Simulation summary

HfO2/SiO2/Si0.5Ge0.5(001) (channel strained to Si), model's only O atom bonded to three Hf in the amorphous SiO2 on the channel's lower face in a stack | PBEsol on HSE06 geometries (remark: atoms' shifts narrowly missed their lab check; one small model of the interface; the alloy is an ordered stand-in; includes this model's interface dipole) | initial-state O 1s binding-energy shift (relative to the mean line inside the amorphous SiO2 on the channel's upper face) 0.01 eV
underdense amorphous InGaZnO4 of density 4.75 g/cm³, O atom (bonded to 1 In and 2 Zn; to 2 In and 2 Zn without the defect; 3.98 Å from the defect) at interstitial H (charge -1; as a hydroxyl; nearest metals Zn at 2.6 Å, Zn at 2.7 Å, In at 3.0 Å, Ga at 3.5 Å and In at 3.8 Å) | DFT (r2SCAN) (remark: not checked against measurements; a learned potential made the glass; the structure isn't a minimum in HSE06; metals trap two of the electrons, and in HSE06 such forms are almost never as stable as charge +1; includes a lasting rearrangement of the glass; without the cell's charged background, about 0.2 eV higher per unit of positive charge; with the core hole its sign may differ) | initial-state O 1s core-level binding energy shift relative to the O average in the defect-free film -0.35 eV | initial-state chemical shift of the O 1s XPS binding energy from the same atom's defect-free value -0.20 eV